Simulation summary

PtIrRaSe4O2 (C2)
functional: PBEsol
remark: doubtful: the cell and its end members may not have kept one structure
energy of mixing from RaIrPtO6 and RaIrPtSe6 in the P312 structure: -0.033 meV/atom